Computed values

an O vacancy with 2 N in place of 2 O beside it near the interface of amorphous SiO2 on amorphous InGaZnO4 (0.8 Å into the amorphous InGaZnO4 from interface 1) was studied in HSE06 (remark: one site in one model), where its total spin moment in charge state +2 equals 0.00 Bohr magnetons.